formula	symmetry	method	remark	top optical phonon [cm-1]
CaSc2Ge2	P4mm	PET-OMAD-S (machine-learned potential)	without LO-TO splitting	313